a bilayer of HfSSe (S-Hf-Se from the bottom) on SnS2 sliding from AbC AbC to AbC BcA stacking, sites lettered from the bottom, anions in capitals, strained to a common lattice | r2SCAN+rVV10 (remark: not checked against measurements) | E$_{bind}$ in the AbC AbC stacking 16.32 meV/Å² | sliding barrier relative to AbC AbC stacking 20.48 meV per unit cell | areal energy barrier to sliding, leaving the AbC AbC stacking configuration 1.755 meV/Å² | E$_b$ for sliding from AbC BcA stacking 8.32 meV per unit cell | maximum restoring shear stress for interlayer sliding away from AbC AbC stacking 373 MPa
an extra In atom in amorphous Zr2Al2O7, charge +1, Fermi level at mid-gap, mean over cells' lowest sites | DD-PBE0 on r2SCAN geometries (remark: not checked against measurements; a learned potential made the glass) | E$_{sol}$ vs. isolated In atom -0.95 eV
monoclinic HfO2 (space group P21/c), C on O's site next to W on Hf's site, charge -1, spin 1/2, on the O site with 4 Hf at a mean 2.20 Å, about C1 symmetry, nucleus: C with 1 W at 1.85 Å and 3 Hf at 2.26 to 2.32 Å, part of the defect, 1.85 Å from the atom with the most spin | r2SCAN on HSE06 geometries | atomic spin population (Voronoi partitioning) -0.050 electrons
a-Zr$_2$Al$_2$O$_7$, reaction Zr-O + NH3 → Zr-NH2 + H-O of one molecule with one Zr-O bond, at one 2.17 Å bond chosen for a low-lying TS, where the attacked Zr has 7 O neighbors and the leaving O has 1 Al and 2 Zr, at 99° and 138° to the bond | r2SCAN on r2SCAN+rVV10 geometries (remark: barely checked against measurements; a learned potential made the glass; probably about 0.2 eV too low, to judge by coupled cluster on molecules; the search is unsure in glasses with a metal; the attacked bond doesn't fully break) | E$_{TS}$ (vs. free gas + empty glass) 1.37 eV | E$_{TS}$ − E(lowest state of the molecule beside the bond) 1.27 eV
AlN (aluminium nitride) (space group P6$_3$mc), brittle cleavage along a (10$\bar{1}$0) sheet of Fe solutes occupying Al lattice sites, wurtzite, 1.62 Fe atoms/nm² (1 per 4 primitive surface cells), charge-neutral supercell, cleaved across an interlayer spacing of 1.79 Å, both faces terminated by Al and N | PBEsol on rescaled r2SCAN geometries (remark: not checked against measurements) | change in rigid work of separation per Fe atom relative to the pure crystal -0.85 eV | rigid-block cohesive strength estimated at the separation of maximum traction in r2SCAN 40.8 GPa | peak traction change Δσ$_{max}$/σ$_{max}$,0 relative to the pure crystal (estimated at the r²SCAN peak opening) -3.1 %
interstitial H near the interface of SiO$_2$ with Al$_{0.25}$Ga$_{0.75}$N of either polarity, 1.5 Å into the amorphous SiO2 from interface 1, the metal face, (0001), of Al0.25Ga0.75N against SiO2, bonded to 1 N at charge +1, bonded to 1 Al at charge -1, Fermi level at the VBM of Al0.25Ga0.75N, against H2 molecules | HSE (remark: one site in one model; its depth differs with its charge; not checked against measurements) | E$_f$ (q = +1) -1.89 eV
PH$_3$ on the hydrogen-terminated diamond (111) surface (one H per top-layer C atom), molecularly adsorbed at 1.14 per nm² | r2SCAN+rVV10 | net Bader charge of the adsorbate -0.01 e | vacuum level shift upon adsorption -0.05 eV
amorphous GaZnO_x (Ga/Zn = 1/5), Zn atom (bonded to 4 O at 1.91 to 2.02 Å), no defects, quench #6 | LAK on r2SCAN geometries (remark: such values missed their lab check; a learned potential made the glass) | ⁶⁷Zn NMR quadrupolar coupling parameter C_Q -13.5 MHz
thermal (non-plasma) ALD of Ni on Ni(111), a NiCp(NO) half-cycle followed by a N$_2$H$_4$ half-cycle, doses: 10 Pa for 2 s then 100 Pa for 10 s, with 5 s purges | a mean-field microkinetic model on RPBE//rev-vdW-DF2 (worse than guessing on published processes) (remark: this model missed its lab check; the model has no sink for the precursor's carbon, so any that stays limits growth; saturation is unsure, as dense layers rebuild the surface; no growth of Ni, with solid C favoured; that may be false, as this functional puts deposition too far uphill) | net Ni GPC at 100 °C 0.00 atoms/nm² | net Ni GPC at 200 °C 0.00 atoms/nm²
amorphous In-Ga-Zn-O (In:Ga:Zn = 1:4:1), O atom (bonded to 1 In and 2 Ga; 3.76 Å from the defect) at an O vacancy (charge +2; the missing O was bonded to 1 In and 2 Ga; nearest metals In at 1.8 Å, Ga at 2.2 Å, Ga at 2.5 Å, In at 3.2 Å and Ga at 3.5 Å) | r²SCAN (remark: such values missed their lab check; a learned potential made the glass; includes a lasting rearrangement of the glass) | C_Q (e²qQ/h) of ¹⁷O 6.12 MHz | η$_Q$ 0.10
the reaction SiH3CH3* → SiH2CH3* + H* on Si-terminated tetragonal MoSi2(112) precovered with 16.9 Si per nm², 1.24 nm² cell | harmonic transition-state theory on r2SCAN+rVV10//rev-vdW-DF2 (remark: the same calculation in rev-vdW-DF2 missed its lab check on clean surfaces' barriers; the surface itself rearranges; the layer rearranges into a lower form than its reference; the layer has a lower arrangement that the search missed; counts from the reactant's rearranged layer) | base-10 logarithm of the forward reaction rate constant in s⁻¹ at 200 °C 8.3 | base-10 logarithm of the forward reaction rate constant in s⁻¹ at 300 °C 8.9 | base-10 logarithm of the forward reaction rate constant in s⁻¹ at 400 °C 9.3
IrSi (iridium monosilicide) (space group Pnma), $\mathrm{He_{i}}$ center, helium pressure of 1 bar, provided no compound is formed | r2SCAN+rVV10 on rescaled r2SCAN geometries (remark: not checked against measurements) | common logarithm of the equilibrium He-to-host atom ratio in solid solution at 100 °C -54.4 | common logarithm of the equilibrium He-to-host atom ratio in solid solution at 400 °C -33.3 | common logarithm of the equilibrium He-to-host atom ratio in solid solution at 800 °C -23.4
reaction Rh(C2H4)2(Cp)* + O* → Rh(cyclo[CCHCHCHCH])(C2H4)2* + OH* on Rh(211) precovered with 7.9 O per nm², supercell area of 1.78 nm² | rev-vdW-DF2 (remark: the layer rearranges into a higher form than its reference, and a lower one may exist) | breaking C-H bond distance at the TS 1.68 Å | H–O distance in the transition state, forming bond 1.05 Å | abs(ν$_{imag}$) at the TS, rigid slab 196 cm^-1 | total net Bader charge of the adsorbed species in the TS geometry -0.34 e | ZPVE correction to the forward barrier height -0.12 eV
amorphous InZnO_x (In/Zn = 1/1), H atom (neighbours Zn at 1.66 Å (which has 3 O), In at 1.92 Å (5 O); nearest O at 2.33 and 2.38 Å) at an O vacancy with one H 4.1 Å away (charge -1; as H on metal; the missing O was bonded to 2 In and 2 Zn; the metals nearest to the vacant site are Zn at 1.6 Å, In at 1.8 Å, In at 2.5 Å, In at 3.1 Å and Zn at 3.3 Å) | r²SCAN (remark: such values missed their lab check, which had only other elements; a learned potential made the glass; metals trap two of the electrons, and in HSE06 such forms are almost never as stable as charge +1) | ²H QCC (C_Q) 0.070 MHz | η$_Q$ 0.26
reaction Ru(hfac)2(CO)2* → Ru(CF3C(O)CC(CF3)O)(hfac)(CO)2* + H* on Ru(0001) precovered with 13.2 Al per nm², 1.59 nm² cell, hfac: hexafluoroacetylacetonate | r2SCAN+rVV10//rev-vdW-DF2 (remark: the same calculation in rev-vdW-DF2 missed its lab check on clean surfaces' barriers; the barrier may be too high, as the path starts above the reactants' lowest state; the surface itself rearranges; the layer rearranges into a higher form than its reference, and a lower one may exist; the search may have missed a lower arrangement of the layer) | transition-state energy referenced to the vapour-phase reactant -1.60 eV
low-density a-InGaZnO$_4$ (ρ = 5.24 g/cm³), O atom (bonded to 1 In, 1 Ga and 1 Zn; 2.80 Å from the defect) at an O vacancy holding one H (charge -1; as H on metal; the missing O was bonded to 1 In, 1 Ga and 1 Zn; nearest metals Ga at 1.5 Å, Zn at 1.7 Å, In at 2.3 Å, Zn at 3.0 Å and Zn at 3.3 Å) | LAK on r2SCAN geometries (remark: such values missed their lab check; a learned potential made the glass; it may ionize in a larger cell; metals trap two of the electrons, and in HSE06 such forms are almost never as stable as charge +1) | C_Q (e²qQ/h) of ¹⁷O -2.68 MHz
amorphous In-Ga-Zn-O (In:Ga:Zn = 1:3:6), O atom (bonded to 1 In and 3 Zn; 3.83 Å from the defect) at interstitial H (charge +1; as a hydroxyl; nearest metals Zn at 2.3 Å, Zn at 2.4 Å, Ga at 2.5 Å, Zn at 2.6 Å and Ga at 2.7 Å) | HSE06 on r2SCAN geometries (remark: such values missed their lab check; a learned potential made the glass; the sign means little, as η is near 1) | C_Q (e²qQ/h) of ¹⁷O -2.99 MHz
sapphire (aluminum(III) oxide), $\mathrm{Si_{Al}}$-$\mathrm{Y_{Al}}$ associate, charge 0, spin 1/2, about C3 symmetry, nucleus: Al with 6 O at 1.79 to 2.00 Å, 3.76 Å from the atom with the most spin, mean of 3 alike | HSE (remark: this charge is never the stable one) | aluminum-27 nuclear quadrupole coupling eQV_zz/h -5.49 MHz | quadrupolar asymmetry parameter η$_Q$ 0.83 | atomic spin population (Voronoi partitioning) 0.003 electrons | PAW-sphere s spin population of the atom 0.001 electrons | p-orbital spin population in the atom's PAW sphere 0.001 electrons | d-projected spin magnetization within the atom's PAW sphere 0.001 electrons
neutral Si–O bond hydrolysis in SiF$_3$–OSi(OH)$_3$ (SiO$_2$ cluster model) in water, associative route in pure H₂O, 6 explicit waters in addition to the reactants | r2SCAN-D4/SMD//B3LYP-D4 (remark: this method missed its lab check; the vibrations don't confirm a saddle) | G(TS4) − G(separated reactants) for Si-O cleavage at 25 °C 10.8 kJ/mol
aqueous conversion of [In(C5H8NO2)(H2O)4]²⁺ (octahedral, singlet, ligand bound by 1 amine N and 1 carboxyl O) to [In(C5H9NO2)(OH)(H2O)4]²⁺ (octahedral, singlet, ligand bound by 1 carboxyl O, protonated at amine N), balanced by liquid water; ligand, in any protonation state: L-prolinate | PBE0-D3(BJ)/SMD//B3LYP-D4 with no outer waters (remark: not checked against measurements) | standard free energy change ΔG° at 25 °C 2.5 kJ/mol
wurtzite gallium mononitride, $\mathrm{Mg_{Ga}}$-$\mathrm{Mg_{Ga}}$ associate, charge -1, spin 1/2, about Cs symmetry, nucleus: Mg with 4 N at 2.01 to 2.10 Å, part of the defect, 2.1 Å from the atom with the most spin | r2SCAN on HSE06 geometries (remark: the isotropic part lacks core polarization) | isotropic part of the ²⁵Mg hyperfine tensor 4.24 MHz | anisotropic ²⁵Mg hyperfine coupling constant b (A∥ = a + 2b) -1.10 MHz
rhombohedral perovskite lanthanum aluminium oxide, $\mathrm{Si_{Al}}$-$\mathrm{H_{i}}$ associate, charge 0, C1 symmetry, local vibrational mode: the highest of 3 | RPBE at r2SCAN's lattice (remark: may depend on the cell's size and k-points) | mode frequency (harmonic) 1571 cm^-1
reaction TiCpCl3* → Ti(cyclo[CCHCHCHCH])Cl3* + H* on Al-terminated Al3Ti(110) precovered with 5.0 C2H5 per nm², supercell area of 1.4 nm² | optB88-vdW//rev-vdW-DF2 (remark: the same calculation in rev-vdW-DF2 missed its lab check on clean surfaces' barriers; the layer rearranges into a higher form than its reference, and a lower one may exist) | intrinsic activation energy of the surface step, from the adsorbed reactant 2.44 eV | transition-state energy referenced to the vapour-phase reactant 1.78 eV
a C vacancy near the interface of nitrided SiO2 on the polar faces of 4H-SiC, 0.8 Å into the 4H-SiC from interface 2, the C face, (000-1), of 4H-SiC against nitrided SiO2, at a site bonded to 1 O + 3 Si | HSE (remark: one site in one model) | total spin magnetization in charge state 0 0.00 μB | shortest distance between neighboring atoms across the vacancy, O-Si, charge state 0 1.66 Å
dangling bond of Si3≡Si• type near the Si(001)/HfSiO$_4$ interface, 0.5 Å into the Si from interface 2, the lower (001) face of Si against HfSiO4, total charge 0, reaction: Si-F + H2O → Si-OH + HF | r2SCAN+rVV10 (remark: one path at one site in one model; an end point may not be fully relaxed; not checked against measurements) | forward reaction barrier 0.58 eV | backward barrier 0.60 eV | ΔE = E$_{final}$ − E$_{initial}$ -0.02 eV
TaCl5 adsorbed on Ge(100)-(2×1), with one OH and one H on each dimer, and every OH on the same side of the row, coverage 0.78 per nm², intact | rev-vdW-DF2//r2SCAN+rVV10 (remark: not checked against measurements; a bond of the surface opens) | adsorbate binding energy E$_b$ (more negative = stronger binding) -1.80 eV
single Mn atom adsorbed at an A-type, square-microfaceted step of Ti(0001) | r2SCAN+rVV10 (remark: this method missed its lab check on metal adatoms; the adatom is metastable, as it's lower once it enters or rearranges the surface; functionals disagree on its spin) | E$_{ads}$ at the step foot (vs. free atom, negative = bound) -3.620 eV
TiC (titanium(IV) carbide) (space group Fm$\bar{3}$m), $\mathrm{Re_{i}}$ center | RPBE on r2SCAN geometries (remark: not checked against measurements; it pushes an atom of Ti off its site) | dissolution energy of Re, referenced to bulk Re 8.58 eV
HfCp2Cl2 adsorbed on Hf/N-terminated HfN(100) | rev-vdW-DF2 | zero-point energy change on adsorption (ΔZPE) -0.04 eV | net Bader charge of the adsorbate -0.77 e | change in work function due to adsorption of one adsorbate per 1.54 nm² -0.09 eV | ω$_{max}$ of the adsorbate (harmonic) 3171 cm^-1
amorphous In-Ga oxide (In:Ga = 1:2), nearest metal to an H on metal at an O vacancy holding two H (charge 0) | HSE06 ΔSCF on r2SCAN geometries (remark: not checked against measurements; a learned potential made the glass; some sites include a lasting rearrangement of the glass) | Ga 2p core-level shift (CLS) averaged over 15 Ga sites and referenced to the mean Ga binding energy in the defect-free film -0.24 eV | minimum Ga 2p core-level binding-energy shift over 15 Ga sites (relative to the Ga mean in the defect-free film) -0.80 eV | Ga 2p core-level binding energy shift relative to the Ga average in the defect-free film (maximum over 15 sites where the atom is Ga) 0.04 eV | 1σ width of the Ga 2p core-level shift (CLS) distribution for the 15 sites where that species is Ga 0.22 eV | Ga 2p core-level binding energy shift relative to the Ga average in the defect-free film, averaged over the 6 sites bonded to 3 O and 1 H -0.18 eV | Ga 2p core-level binding energy shift relative to the Ga average in the defect-free film, averaged over the 9 sites bonded to 4 O and 1 H -0.29 eV
In vacancy with 3 added H atoms near the amorphous HfO$_2$/amorphous In$_2$O$_3$ interface, within non-crystalline In$_2$O$_3$, 3.0 Å from interface no. 1 | r²SCAN (remark: one site in one model; a metastable level in HSE06; the glass itself may hold the carrier; the same calculation in HSE06 missed its lab check) | ε(+3/+2) − E$_{VBM}$, a-In$_2$O$_3$ 0.05 eV | ε(+1/0) − E$_{VBM}$, a-In$_2$O$_3$ 0.05 eV
α-AlF3(01-12) with one added AlF3 unit, ligand transfer F* + Hhfac → hfac* + HF, which hands hfac to the added Al atom (originally bonded to 5 F), 1.92 nm² cell | r2SCAN+rVV10 (remark: this method missed its lab check on barriers; a higher saddle may lie on the way; a lower path may exist; the barrier may be largely the molecule's release from another site; the product has a lower form) | overall energy barrier, desorption included (largest energy rise from any state to any later state) 2.43 eV